{"compound": "otherwise H-covered Si(110)", "system": "band of the antisymmetric Si-H stretch of SiH3 bonded to Si (one mode per cell) at the reacting site after the step Si2H6(g) → SiH3* + SiH3* (at two bonded surface atoms (bare Si and bare Ge)), 1.3 nm² cell", "method": "PBEsol", "remark": "the product may have lower forms", "mean length of the stretching bonds [Å]": 1.502}
{"compound": "rearranged form of bare β-Si3N4(0001)", "system": "one impact of a neutral 15 eV Ar atom, incident along the normal, aimed at a point 0.1 Å from the middle of the widest gap between the top atoms, on a line that passes 0.24 Å from N 1.7 Å below the top and 1.54 Å from Si 1.9 Å below the top, slab at 0 K", "method": "r²SCAN molecular dynamics", "remark": "one trajectory, not a mean", "greatest depth of the Ar (below the host's highest atom, negative above it) [Å]": 0.63, "closest approach of the projectile to any N atom [Å]": 1.90, "closest approach of the projectile to any Si atom [Å]": 2.07, "greatest recoil energy of any of the slab's Si atoms [eV]": 0.72, "greatest recoil energy of any of the slab's N atoms [eV]": 4.90}
{"compound": "N-for-O substitution in the near-interface region of SiO2 on polar-oriented 4H-SiC", "system": "0.9 Å into the amorphous SiO2 from interface 1, the Si face, (0001), of 4H-SiC against SiO2, at a site bonded to 2 Si", "method": "HSE06", "remark": "one site in one model; this method missed its lab check", "transition level above valence band of 4H-SiC (0/-1) [eV]": 1.10, "transition level below conduction band of 4H-SiC (0/-1) [eV]": 2.03, "transition level above valence band of amorphous SiO2 (0/-1) [eV]": 3.32, "transition level below conduction band of amorphous SiO2 (0/-1) [eV]": 4.15}
{"compound": "oxygen interstitial near the heterointerface of an amorphous HfO2 film on amorphous InGaZnO4", "system": "0.8 Å into the amorphous HfO2 from interface 2, bonded to 1 Hf + 1 In + 1 O at charge 0, bonded to 3 Hf + 1 In at charge -2", "method": "HSE06", "remark": "one site in one model; shallow levels aren't counted", "stable charge with the Fermi level at the VBM of amorphous InGaZnO4 [e]": 0.00, "stable charge with the Fermi level at the CBM of amorphous InGaZnO4 [e]": -2}
{"compound": "cubic trinickel silicide (Ni3Si)", "space_group": "#221", "system": "Ag diffusion via vacancies, on Ni's site, paired with a vacancy of Ni", "method": "PBEsol on r²SCAN geometries", "remark": "the same calculation in r2SCAN missed its lab check; an upper bound", "activation energy of diffusion at a fixed vacancy concentration [eV]": 0.92}
{"compound": "amorphous InGaZnO_x (In/Ga/Zn molar ratio 2/1/3)", "system": "In atom (with a share of the trapped electrons; neighbours O at 2.21, 2.22, 2.23, 2.27 and 2.46 Å; nearest metal Ga at 3.02 Å; 5.73 Å from the defect) at an O vacancy holding one H (charge -1; as H on metal; the missing O was bonded to 2 In and 2 Zn; nearest metals Zn at 1.8 Å, Zn at 1.9 Å, In at 2.4 Å, In at 3.1 Å and Zn at 3.5 Å)", "method": "LAK ΔSCF on r²SCAN geometries", "remark": "not checked against measurements; a learned potential made the glass; the structure isn't a minimum in HSE06; it may ionize in a larger cell; metals trap two of the electrons, and in HSE06 such forms are almost never as stable as charge +1; without the cell's charged background, about 0.2 eV higher per unit of positive charge", "core-level In 3d binding-energy shift (relative to its element's mean in the defect-free film) [eV]": -0.49}
{"compound": "AlEt3 adsorbed on fluorinated β-Ga2O3(010), with 2.9 terminal F and 8.7 bridging F per nm²", "system": "coverage 0.73 per nm², intact", "method": "r²SCAN+rVV10", "remark": "partly dissociated, with a bond stretched by over 18%; the surface is metastable, as it has a lower form; at best metastable, as a reacted form is lower in r2SCAN+rVV10; a bond of the surface opens", "shortest bond from adsorbate C to surface Ga [Å]": 1.98, "shortest bond from adsorbate Al to surface F [Å]": 1.75, "largest change in Al-C bond length on adsorption [Å]": 0.493}
{"compound": "α-quartz SiO2(0001) surface with 9.7 geminal silanols/nm²", "system": "gain peak (mostly the symmetric C-H stretch of CH3 bonded to Si) in the infrared difference spectrum (after less before, reacting groups only, field normal to the surface, 20 cm-1 line width) of the step O-H* + SiMe3(NMe2) → O-SiMe3* + HNMe2, 1.4 nm² cell", "method": "r²SCAN+rVV10", "remark": "not checked against measurements; the product may have lower forms", "infrared intensity gained (per cell, as that of one line of the same height) [km/mol]": 2.7}
{"compound": "V_O+H near the SiO2/relaxed Si0.25Ge0.75(001) interface", "system": "0.0 Å into the amorphous SiO2 from interface 1", "method": "HISS", "remark": "one site in one model; the same calculation in HSE06 missed its lab check", "transition level above valence band of Si0.25Ge0.75 (+1/-1) [eV]": 0.53}
{"compound": "zinc blende gallium monoarsenide", "space_group": "#216", "system": "point defect Fe_i, charge +1, spin 3/2, about C3v symmetry, nucleus: Ga with 4 As at 2.45 to 2.47 Å, 4.74 Å from the atom with the most spin, mean of 3 alike", "method": "r²SCAN on HSE06 geometries", "remark": "the isotropic part lacks core polarization; in a test radical the isotropic part was over 25% off the all-electron value", "isotropic ⁶⁹Ga hyperfine coupling a [MHz]": 5.44, "axial ⁶⁹Ga hyperfine coupling b (A∥ = a + 2b) [MHz]": 0.53}
{"compound": "surface step SiHCl3* → SiHCl2* + Cl* on the Ni termination of δ-Ni2Si(100) (cell axes b < a < c) covered beforehand with 5.7 CO per nm²", "system": "1.05 nm² cell", "method": "optB88-vdW//rev-vdW-DF2", "remark": "not checked against measurements; the layer rearranges into a higher form than its reference, and a lower one may exist; it may split as it lands", "reaction energy (each species adsorbed separately) [eV]": -0.65}
{"compound": "Si-Si bond of the silicon native-oxide cluster model SiH(OSiH3)(SiH3)-SiH3 undergoing oxidation by H2O2 plus HCl in aqueous solution", "system": "3 further explicit waters, etchant at 1 mol/L, its parts already together, one-step oxidation", "method": "PBE0-D3(BJ)/SMD//B3LYP-D4", "remark": "this method missed its lab check", "Gibbs energy of the reactant complex relative to the separated reactants (25 °C) [kJ/mol]": 28.7, "Gibbs energy of the transition state relative to the separated reactants (2 Si-O bonds form, Si-Si breaks, O-O breaks and 2 H transfers, 25 °C) [kJ/mol]": 107.1, "Gibbs energy of the product complex relative to the separated reactants (25 °C) [kJ/mol]": -477.3}
{"compound": "fluorinated m-HfO2(-111) with 18.3 F/nm²", "system": "ligand transfer F* + TiCl4 → Cl* + TiFCl3, which hands Cl to a top Hf atom (originally bonded to 5 F and 3 O), 1.31 nm² cell", "method": "HSE06-D3(BJ)//r²SCAN+rVV10", "remark": "not checked against measurements; the ligand ends on another atom; the starting site has a lower form; the surface is metastable, as it has a lower form", "reaction energy (from the most strongly bound state found to the separated products) [eV]": 1.37}
{"compound": "aqueous-phase Si-O bond breaking of the silylated oxide or low-k film cluster model Si(CH2CH2CF3)(CH3)2-OSiH3 by HF", "system": "3 further explicit waters, etchant at 1 mol/L, associative path", "method": "r²SCAN-D4/SMD//B3LYP-D4", "remark": "this method missed its lab check; the change with temperature is unreliable", "log10 of the Eyring rate per bond in s⁻¹ (80 °C, 1 mol/L of etchant)": -3.9}
{"compound": "orthorhombic silicon carbodiimide nitride (Si2CN4)", "space_group": "#41", "system": "point defect Y_C", "method": "DD-RSH-CAM", "remark": "a further charge may be stable; this method missed its lab check", "highest stable charge [e]": 3, "lowest stable charge [e]": -1}
{"compound": "N on O's site near the interface of amorphous Al2O3 on amorphous In3GaZn2O8", "system": "0.2 Å into the amorphous Al2O3 from interface 1, at a site bonded to 3 Al", "method": "HSE06", "remark": "one site in one model", "net spin moment (charge state 0) [μB]": 1, "length of the N atom's shortest bond, to Al (charge state 0) [Å]": 1.840, "intrinsic atomic orbital (IAO) charge of the N atom (charge state 0) [e]": -0.78, "largest Hirshfeld spin of one atom, on N (charge state 0) [μB]": 0.72}
{"compound": "amorphous Ga-Zn oxide (Ga:Zn = 5:1)", "system": "O atom (of a hydroxyl; neighbours Ga at 1.94 Å (which has 3 O), Ga at 2.03 Å (6 O), Zn at 2.10 Å (5 O); H at 1.019 Å; 1.02 Å from the defect) at interstitial H (charge -1; as a hydroxyl; nearest metals Zn at 2.5 Å, Ga at 2.5 Å, Ga at 2.6 Å, Ga at 2.6 Å and Ga at 2.8 Å)", "method": "r2SCAN", "remark": "not checked against measurements; a learned potential made the glass; metals trap two of the electrons; without the cell's charged background, about 0.2 eV higher per unit of positive charge; with the core hole its sign may differ", "initial-state O 1s binding-energy shift (relative to its element's mean in the defect-free film) [eV]": 0.20, "initial-state O 1s binding-energy shift (relative to the same atom without the defect) [eV]": 0.63}
{"compound": "antipolar orthorhombic (Pbca) ZrO2 with Er on 6.25% of the cation sites and compensating vacancies on 1.56% of the O sites", "system": "clamped to the polar phase's (001) plane at 0% biaxial strain, in its own lowest orientation, one quasi-random Zr30Er2O63 cell", "method": "r2SCAN", "remark": "not checked against measurements", "energy relative to the polar Pca21 film [meV per formula unit]": -3.7}
{"compound": "amorphous InGaZnO_x (In/Ga/Zn molar ratio 1/3/2)", "system": "O atom (bonded to 2 Ga and 1 Zn; 1.82 Å from the defect) at interstitial H (charge +1; as a hydroxyl; nearest metals Ga at 2.4 Å, Zn at 2.6 Å, Ga at 2.7 Å, Ga at 2.9 Å and Zn at 3.0 Å)", "method": "LAK on r²SCAN geometries", "remark": "such values missed their lab check; a learned potential made the glass", "quadrupole coupling C_Q of ¹⁷O [MHz]": 4.02}
{"compound": "reaction HCOOH* → HCO* + OH* on Ir(111) precovered with 1.9 hfac per nm²", "system": "1.61 nm² cell, hfac: hexafluoroacetylacetonate", "method": "optB88-vdW//rev-vdW-DF2", "remark": "not checked against measurements; the layer rearranges into a higher form than its reference, and a lower one may exist", "reaction energy (each species adsorbed separately) [eV]": 0.18}
{"compound": "tetragonal tungsten silicide (WSi2)", "space_group": "#139", "system": "point defect Ge_W, rich limits set by the pure elements or spontaneous vacancies, ignoring other compounds", "method": "r2SCAN", "remark": "not checked against measurements; may not be converged with the cell's size", "solution energy (W-rich, Ge from bulk Ge) [eV]": 6.03, "solution energy (Si-rich, Ge from bulk Ge) [eV]": 5.10}
{"compound": "MeOH adsorbed on AlN(10-10), with one OH on each top Al and one H on each top N", "system": "coverage 1.08 per nm², intact", "method": "r²SCAN+rVV10", "remark": "not checked against measurements; the surface is metastable, as it has a lower form", "adsorption energy (negative if bound) [eV]": -0.69}
{"compound": "Ge–Ge bond scission in the Ge model cluster Ge(GeH3)(OH)2–GeH3 by F⁻(aq)", "system": "1 further explicit water, etchant at 1 mol/L, associative path", "method": "r²SCAN-D4/SMD//B3LYP-D4", "remark": "this method missed its lab check; with so few waters the barrier may be far off; ωB97M-V's barriers for Ge and SiGe are far above those from measured etch rates", "Gibbs energy barrier at 25 °C (largest rise from the reactants or any minimum reached first) [kJ/mol]": 71.3, "log10 of the Eyring rate per bond in s⁻¹ (25 °C, 1 mol/L of etchant)": 0.3}
{"compound": "cyclo[CH(SiI)CHCHCHCH]* decomposition to (Cp)* and SiI* over Si-terminated HfSi(210) (indexed with b < c < a)", "method": "harmonic transition-state theory on RPBE//rev-vdW-DF2", "remark": "the saddle has no imaginary mode on a rigid slab", "log10 of the forward rate constant in s⁻¹ (200 °C)": 5.6, "log10 of the forward rate constant in s⁻¹ (300 °C)": 6.7, "log10 of the forward rate constant in s⁻¹ (400 °C)": 7.5, "log10 of the backward rate constant in s⁻¹ (300 °C, per site at unit coverages)": 4.6}